DFT results

Crystal; Space group; Theory; Result
monoclinic Mg3 O16 Ru1 W4; P2/c, monoclinic; r2SCAN+U; "ρ 7.37 g cm⁻³; formation energy with respect to competing phases 38 meV atom⁻¹"
trigonal Co1 Ni1 Sn3; P3m1, trigonal; r²SCAN; "ρ 8.75 g cm⁻³; formation energy with respect to competing phases 203 meV atom⁻¹; E_coh 3.68 eV per atom; DOS at E_F 0.78 per eV per atom"